First-principles data

## wurtzite BeO in P63mc, C on Be's site, charge +2, no free-carrier scattering, 1e20 defects/cm³
r2SCAN + T-matrix and Boltzmann transport results
remark: this method missed its lab check on dopants that give free carriers; the defect's scattering is probably a little low
mean phonon-defect scattering rate (3 THz): 0.21 ns⁻¹
mean phonon-defect scattering rate (4 THz): 0.80 ns⁻¹
mean phonon-defect scattering rate (6 THz): 6.5 ns⁻¹
mean phonon-defect scattering rate (8 THz): 37 ns⁻¹
mean phonon-defect scattering rate (12 THz): 170 ns⁻¹
mean phonon-defect scattering rate (16 THz): 220 ns⁻¹

## reaction Ni(CH3CH(CH3)NC(CH3)NC(CH3)CH3)(iPr-amd)* → Ni(iPr-amd)* + CH3CH(CH3)NC(CH3)NC(CH3)CH3* on Ni-terminated δ-Ni2Si(100) (axes b < a < c), iPr-amd: N,N'-diisopropylacetamidinate
rev-vdW-DF2 results
Ni-N distance in the transition state (breaking bond): 2.20 Å
magnitude of the transition state's imaginary frequency (rigid slab): 43 cm-1
net Bader charge on the adsorbate in the transition state: -0.63 e
zero-point correction to the forward barrier: -0.02 eV

## reaction Ru(EtCp)* + O* → Ru(cyclo[C(CHCH3)CHCHCHCH])* + OH* on Ru(10-11)
r2SCAN+rVV10//rev-vdW-DF2 results
remark: the same calculation in rev-vdW-DF2 missed its lab check; the barrier may be too low, as DFT didn't follow the whole path
activation barrier from the separately adsorbed reactants: 1.56 eV

## the reaction MoF6* + SiH3* → MoF5* + SiH3F* on Si-terminated tetragonal MoSi2(112)
harmonic transition-state theory on rev-vdW-DF2 results
remark: this method missed its lab check on barriers; the saddle is only one stage's, and another may be higher; DFT didn't follow the whole path
log10 of the forward rate constant in s⁻¹ (200 °C, per site at unit coverages): -5.0
log10 of the forward rate constant in s⁻¹ (300 °C, per site at unit coverages): -2.0
log10 of the forward rate constant in s⁻¹ (400 °C, per site at unit coverages): 0.1
log10 of the backward rate constant in s⁻¹ (300 °C, per site at unit coverages): -2.0

## Σ29 (520)[001] symmetric tilt grain boundary in rock-salt TiN
r²SCAN results
remark: not checked against measurements
grain boundary energy: 1.987 J/m²
excess volume per area: 0.76 Å

## Os(C5H5)2 as a crystalline solid, molecular crystal, space group Pnma, 4 formula units per primitive cell, hypothetical packing copied from the Ru analogue
rev-vdW-DF2 results
density: 2.744 g/cm³
shortest lattice constant: 6.948 Å
middle lattice constant: 8.722 Å
longest lattice constant: 12.801 Å
lowest optical phonon wavenumber at Γ: 22 cm-1

## gas-phase reaction ZrCl3(O2CH) → ZrHCl3 + CO2
r2SCAN-D4//PBE0-D3(BJ) results
remark: not checked against measurements; the saddle lies below the separated products
activation enthalpy at 298 K (one step): 163.6 kJ/mol

## Pca2₁ HfO2 with 12.5% Sc on cation sites, compensated by vacancies on 3.12% of O sites, σ = 0, Hf28Sc4O62 SQS (one configuration), homogeneous P reversal through P4_2/nmc
r²SCAN results
remark: not checked against measurements
switching barrier: 60.3 meV per formula unit
energy of the reversed state relative to the start, with the dopants left in place: 23.0 meV per formula unit
spontaneous polarization (half the charge switched along c): 42.2 μC/cm²